At the r2SCAN level, a neutral Mo vacancy (14-fold site) in Nb3WMo4 in P4/mmm (32-atom cell) shows a density of states within about 0.4 eV of the Fermi level of 0.675 states/eV per atom.
According to r2SCAN, Sn<sub>Si</sub> in Zr<sub>3</sub>GeSi in C2/m (substitution level 1/6) has a density of states within about 0.4 eV of the Fermi level of 0.685 states/eV per atom.
According to HSE12, BiSc<sub>4</sub>Se<sub>3</sub> in Fmmm has a density of states within about 0.4 eV of the Fermi level of 0.384 states/eV per atom.
At the r2SCAN+SOC level, a neutral W vacancy in TaW4 in I4/m (25-atom cell) shows a density of states within about 0.4 eV of the Fermi level of 0.482 states/eV per atom.
At the r2SCAN+rVV10+SOC level, Pt substituting for Ir in SrRu2IrGa4 in R-3m (1 in 4) shows a density of states within about 0.4 eV of the Fermi level of 0.476 states/eV per atom.
At the PBEsol+SOC level, P<sub>N</sub> in ULi<sub>2</sub>N<sub>2</sub> in P-3m1 (substitution level 1/18) (remark: doubtful) shows a density of states within about 0.4 eV of the Fermi level of 0.834 states/eV per atom, a net spin moment of the cell of 10.6 μB, a largest spin moment on one atom of 1.213 μB and a largest orbital moment on one atom, in size of 1.418 μB.
According to SCAN, Ge<sub>Sn</sub> in SnInAu in P4<sub>2</sub>/mmc (with 25% germanium) has a density of states within about 0.4 eV of the Fermi level of 0.339 states/eV per atom.
According to LDA, Y<sub>5</sub>La<sub>3</sub>S<sub>8</sub> in R-3m has a density of states within about 0.4 eV of the Fermi level of 0.514 states/eV per atom.
According to r2SCAN, ordered W<sub>0.8</sub>Mo<sub>0.2</sub>C in P-6m2 has a density of states within about 0.4 eV of the Fermi level of 0.159 states/eV per atom.
According to HISS, Sr<sub>La</sub> in La<sub>3</sub>CSb in Pm-3m (substitution level 1/24) has a density of states within about 0.4 eV of the Fermi level of 0.541 states/eV per atom.
According to PBEsol, PdBaSi in P2<sub>1</sub>3 has a density of states within about 0.4 eV of the Fermi level of 0.344 states/eV per atom.
At the PBEsol level, Va<sub>Cu</sub><sup>0</sup> (10-fold site) in BiCu<sub>3</sub>Ba<sub>2</sub>O<sub>6</sub> in P4/mmm (calculated in a cell of 48 atoms) shows a density of states within about 0.4 eV of the Fermi level of 0.519 states/eV per atom.
According to HSE12s, Sn3SiGe4 in Pmm2 has a density of states within about 0.4 eV of the Fermi level of 0.035 states/eV per atom.
According to HSEsol, Va<sub>Se</sub><sup>0</sup> in Sc<sub>2</sub>GeSe in R-3m (calculated in a cell of 28 atoms) has a density of states within about 0.4 eV of the Fermi level of 0.231 states/eV per atom.
According to TPSS, AuCd-type PtMo has a density of states within about 0.4 eV of the Fermi level of 0.677 states/eV per atom.
At the HSE06 level, Pb<sub>Ga</sub> (14-fold site) in Ga<sub>3</sub>RuY in Pm-3m (substitution level 1/18) shows a density of states within about 0.4 eV of the Fermi level of 0.308 states/eV per atom.
At the LDA (VWN) level, Hf substituting for Co in Co in Fm-3m (3.7% Hf) shows a density of states within about 0.4 eV of the Fermi level of 1.234 states/eV per atom, a spin polarisation near the Fermi level of -58.39 %, a net spin moment of the cell of 39.23 μB and a largest spin moment on one atom of 1.673 μB.
According to PBEsol, G-phase Al<sub>16</sub>Ni<sub>7</sub>Ti<sub>6</sub> has a density of states within about 0.4 eV of the Fermi level of 0.424 states/eV per atom.
According to r2SCAN, W<sub>5</sub>Nb<sub>2</sub>C<sub>2</sub>N<sub>5</sub> in P-6m2 has a density of states within about 0.4 eV of the Fermi level of 0.335 states/eV per atom.
At the vdW-DF3-opt2 level, Zr<sub>Sc</sub><sup>0</sup> in ZrScSi in P4/nmm (calculated in a cell of 24 atoms) shows a density of states within about 0.4 eV of the Fermi level of 0.831 states/eV per atom.
According to HISS, Va<sub>Mo</sub><sup>0</sup> (site 1 of 3) in Al<sub>2</sub>Mo<sub>3</sub>Nb<sub>3</sub>C<sub>4</sub> in P3m1 (calculated in a cell of 48 atoms) has a density of states within about 0.4 eV of the Fermi level of 0.316 states/eV per atom.
According to r2SCAN, Ag<sub>3</sub>Co<sub>5</sub> in P3m1 has a density of states within about 0.4 eV of the Fermi level of 0.708 states/eV per atom, a spin polarisation near the Fermi level of -63.52 % and a largest spin moment on one atom of 2.056 μB.
According to HSEsol, Te<sub>Bi</sub> in BiIn in P4/nmm (substitution level 1/16) has a density of states within about 0.4 eV of the Fermi level of 0.235 states/eV per atom.
According to HSE06, RhAl5 in I4/mcm has a density of states within about 0.4 eV of the Fermi level of 0.238 states/eV per atom.